Simulation summary

gaseous NCl2 (name: nitrogen dichloride) was studied in binary-encounter-Bethe (BEB) theory on G0W0 levels//ωB97X-D3(BJ) (remark: not checked against measurements), where its electron energy at the peak of the ionization cross section equals 74 eV. Within binary-encounter-Bethe (BEB) theory on Hartree-Fock orbitals with an ωB97M-V threshold, gaseous SbCl3(NMe3) (name: trichloro(trimethylamine)antimony) (remark: not checked against measurements) is found to have an electron energy at the peak of the ionization cross section of 72 eV. gaseous SiPhF2 (name: difluoro(phenyl)silicon) was studied in binary-encounter-Bethe (BEB) theory on G0W0 levels//ωB97X-D3(BJ) (remark: not checked against measurements), where its electron energy at the peak of the ionization cross section equals 80 eV. Within binary-encounter-Bethe (BEB) theory on G0W0 levels//ωB97X-D3(BJ), gaseous (CF3)2CHOH (name: hexafluoroisopropanol) (remark: not checked against measurements) is found to have an electron energy at the peak of the ionization cross section of 114 eV. Within binary-encounter-Bethe (BEB) theory on G0W0 levels//ωB97X-D3(BJ), gaseous InH2 (name: indium dihydride) (remark: not checked against measurements) is found to have an electron energy at the peak of the ionization cross section of 64 eV. gaseous SiMe3(StBu) (name: (tert-butanethiolato)trimethylsilane) was studied in binary-encounter-Bethe (BEB) theory on G0W0 levels//ωB97X-D3(BJ) (remark: not checked against measurements), where its electron energy at the peak of the ionization cross section equals 68 eV. gaseous AlFBr2 (name: dibromofluoroaluminium) was studied in binary-encounter-Bethe (BEB) theory on G0W0 levels//ωB97X-D3(BJ) (remark: not checked against measurements), where its electron energy at the peak of the ionization cross section equals 68 eV. Within binary-encounter-Bethe (BEB) theory on G0W0 levels//ωB97X-D3(BJ), gaseous BMe2(OH) (name: hydroxydimethylborane) (remark: not checked against measurements) is found to have an electron energy at the peak of the ionization cross section of 78 eV. gaseous GeH2Et (name: ethyldihydridogermanium) was studied in binary-encounter-Bethe (BEB) theory on G0W0 levels//ωB97X-D3(BJ) (remark: not checked against measurements), where its electron energy at the peak of the ionization cross section equals 64 eV. gaseous TeH(NEt2) (name: (diethylamido)hydridotellurium) was studied in binary-encounter-Bethe (BEB) theory on Hartree-Fock orbitals with an ωB97M-V threshold (remark: not checked against measurements), where its electron energy at the peak of the ionization cross section equals 69 eV. gaseous iPrNH2 (name: isopropylamine) was studied in binary-encounter-Bethe (BEB) theory on G0W0 levels//ωB97X-D3(BJ) (remark: not checked against measurements), where its electron energy at the peak of the ionization cross section equals 74 eV. gaseous BHEt (name: ethylhydridoboron) was studied in binary-encounter-Bethe (BEB) theory on G0W0 levels//ωB97X-D3(BJ) (remark: not checked against measurements), where its electron energy at the peak of the ionization cross section equals 68 eV. Within binary-encounter-Bethe (BEB) theory on G0W0 levels//ωB97X-D3(BJ), gaseous In(NCO)2 (name: bis(isocyanato)indium) (remark: not checked against measurements) is found to have an electron energy at the peak of the ionization cross section of 90 eV. gaseous TeMeBr (name: bromo(methyl)tellurium) was studied in binary-encounter-Bethe (BEB) theory on G0W0 levels//ωB97X-D3(BJ) (remark: not checked against measurements), where its electron energy at the peak of the ionization cross section equals 58 eV. Within binary-encounter-Bethe (BEB) theory on G0W0 levels//ωB97X-D3(BJ), gaseous GaMe(vinyl) (name: methyl(vinyl)gallium) (remark: not checked against measurements) is found to have an electron energy at the peak of the ionization cross section of 70 eV. Within binary-encounter-Bethe (BEB) theory on G0W0 levels//ωB97X-D3(BJ), gaseous Zn(dmae)2 (name: bis(2-dimethylaminoethoxo)zinc) (remark: not checked against measurements) is found to have an electron energy at the peak of the ionization cross section of 84 eV.